Computed values

We ran rev-vdW-DF2 on V$_2$SeS$_3$N$_6$Cl$_4$ (space group P1, #1) and found that its enthalpy of mixing ΔH$_{mix}$ from the P-1 end members VS$_2$N$_3$Cl$_2$ and VSe$_2$N$_3$Cl$_2$ is -2.591 meV atom⁻¹.